Computed values

crystal & system & experimental value & theory & density of states within about 0.4 eV of the Fermi level [states/eV per atom] & spin polarisation near the Fermi level [%] & largest spin moment on one atom [μB] & energy relative to the unstrained cell [meV/atom] & mean in-plane stress, positive in tension [GPa] \\
\hline
orthorhombic perovskite LaMnO$_{3}$ & +0.8% biaxial strain in the (001) plane & unstrained LaMnO3 (Pnma): ordered moment 3.7 μB (for Mn) & r2SCAN meta-GGA & 0.114 & 99.97 & 3.770 & 0.933 & 1.877 \\